First-principles data

1. transition state of the gas-phase addition Ta((CH3)3CN)(N(CH3)2)3 + H2O → Ta((CH3)3CNH)(N(CH3)2)3(OH), singlet path: ωB97X-D3(BJ) r(H–O) for the bond being broken 1.21 angstrom, Mayer bond order of the breaking H–O bond 0.51, distance between the Ta and O atoms of the bond being made 2.34 angstrom, Mayer bond order of the developing tantalum–oxygen bond 0.52, distance between the H and N atoms of the bond being made 1.32 angstrom, Mayer bond order of the developing hydrogen–nitrogen bond 0.35
2. reactant complex of the gas-phase reaction Ru(chd)(CO)2 + SiH3OH → RuH(OSiH3)(chd)(CO)2, singlet; second reactant: a molecular model of a lone silanol, in its smallest model; surface modeled: silica; chd: 1,3-cyclohexadiene: ωB97X-D3(BJ) r(H–O) of the scissile bond 0.96 angstrom, MBO of the H–O bond that breaks in the reaction 0.93, ruthenium–hydrogen distance for the bond that the reaction forms 3.65 angstrom, ruthenium-hydrogen bond order from Mayer analysis for the bond that the reaction forms 0.00, ruthenium–oxygen distance for the bond that the reaction forms 3.37 angstrom, ruthenium-oxygen bond order from Mayer analysis for the bond that the reaction forms 0.00
3. addition reaction VOCl3 + CH3OH → V(CH3O)(OH)Cl3 in the gas phase: ωB97X-D3(BJ) internuclear distance R(H-O) of the ruptured bond in the reaction product 3.97 angstrom, Mayer bond index for the cleaved H-O bond in the product 0.00, V-O distance in the product (new bond) 1.71 angstrom, BO_Mayer(V–O) of the new bond in the product 1.23, H-O distance in the product (new bond) 0.97 angstrom, BO_Mayer(H–O) of the new bond in the product 0.93
4. the product complex of the gas-phase reaction Hf(CH3O)(MeCp)2(CH3) + B(OH)(OSiH3)2 → Hf(OB(OSiH3)2)(MeCp)2(CH3) + CH3OH, singlet; second reactant: a molecular model of boron's hydroxyl; surface modeled: silica: ωB97X-D3(BJ) hydrogen–oxygen distance for the bond that the reaction forms 0.97 angstrom, hydrogen-oxygen bond order from Mayer analysis for the bond that the reaction forms 0.94
5. reactant complex (MoO2Br2 + B(OH)(OSiH3)2 → MoO(OB(OSiH3)2)(OH)Br2, gas phase), singlet; second reactant: a molecular model of boron's hydroxyl; surface modeled: silica: ωB97X-D3(BJ) r(H–O) of the scissile bond 0.97 angstrom, MBO of the H–O bond that breaks in the reaction 0.88, molybdenum–oxygen distance for the bond that the reaction forms 2.58 angstrom, molybdenum-oxygen bond order from Mayer analysis for the bond that the reaction forms 0.18, hydrogen–oxygen distance for the bond that the reaction forms 2.41 angstrom, hydrogen-oxygen bond order from Mayer analysis for the bond that the reaction forms 0.00
6. prereaction complex for the Si(CH3)(OSiH3)2(OSi(CH3)3) + CH3OH channel of the gas-phase Si(CH3)3(OCH3) + Si(OH)(CH3)(OSiH3)2 reaction, singlet; second reactant: a molecular model of a silanol beside a methyl; surface modeled: a low-k organosilicate: ωB97X-D3(BJ) hydrogen–oxygen distance for the bond that the reaction forms 1.78 angstrom, hydrogen-oxygen bond order from Mayer analysis for the bond that the reaction forms 0.07
7. iridium [Fm-3m, #225], H-O pair (interstitial H and O off-centre on a vacant Ir site), 108-site supercell: DFT-r2SCAN H–O interatomic distance (most energetically favourable geometry identified) 2.38 angstrom
8. the transition state of the gas-phase reaction Hf(CH3CH(CH3)O)4 + SiH3OH → Hf(CH3CH(CH3)O)3(OSiH3) + CH3CH(CH3)OH, singlet path; second reactant: a molecular model of a lone silanol, in its smallest model; surface modeled: silica: ωB97X-D3(BJ) distance between the H and O atoms of the bond being made 1.23 angstrom, Mayer bond order of the developing hydrogen–oxygen bond 0.43